First-principles data

compound & case & functional & remark & interaction energy ΔE_int at 0.45 Å [eV] & interaction energy ΔE_int at 0.5 Å [eV] & interaction energy ΔE_int at 0.6 Å [eV] & interaction energy ΔE_int at 0.7 Å [eV] & interaction energy ΔE_int at 0.8 Å [eV] & interaction energy ΔE_int at 0.9 Å [eV] \\
\hline
an isolated pair of neutral He and V atoms & lowest electronic state found, relative to the separate atoms & scalar-relativistic r2SCAN & not checked against measurements; r2SCAN's free V atom has a configuration that isn't the lowest in CCSD(T) & 173.0 & 128.9 & 76.17 & 47.85 & 30.86 & 19.94 \\